{"formula": "underdense amorphous InGaZnO4 of density 5.53 g/cm³", "case": "In atom (with a share of the trapped electrons; neighbours O at 2.18, 2.23, 2.28 and 2.38 Å; nearest metal Zn at 2.57 Å; 1.72 Å from the defect) at an O vacancy holding one H (charge -1; as H on metal; the missing O was bonded to 3 In and 1 Zn; nearest metals In at 1.7 Å, Zn at 2.0 Å, In at 2.5 Å, In at 2.7 Å and In at 2.8 Å)", "xc": "HSE06 on r2SCAN geometries", "remark": "such values missed their lab check, which had only other elements; a learned potential made the glass; it may ionize in a larger cell; metals trap two of the electrons, and in HSE06 such forms are almost never as stable as charge +1", "QCC C_Q for In-115 [MHz]": -282, "EFG asymmetry parameter η": 0.27}